[r²SCAN] melt-quenched amorphous InGaZnO4 (quench rate 3 K/ps), O atom (bonded to 2 In and 2 Zn at 1.86 to 2.22 Å), quenched sample no. 2, free of defects (remark: such values missed their lab check; a learned potential made the glass): ¹⁷O quadrupole coupling C_Q (eQV_zz/h) = -2.40 MHz, η (EFG) = 0.70
[HSE06 ΔSCF on r²SCAN+rVV10 geometries] α-cristobalite SiO2(101) with 4.9 single silanols per nm², O atom (in C4H11O3Si; bonded to C and Si) of the adsorbed product of the step O-Si(OEt)3* + H2O → O-Si(OH)(OEt)2* + EtOH (earlier: Si(OEt)4 binds at O-H and loses OEt as EtOH), coverage 0.61 per nm² (remark: its lab check passed, but had no case like this; the product may have lower forms): O 1s core ionization energy (relative to the vacuum level of the surface with no adsorbate, calibrated using one experimental peak) = 537.92 eV, O 1s chemical shift referenced to the substrate's own O 1s line = -0.03 eV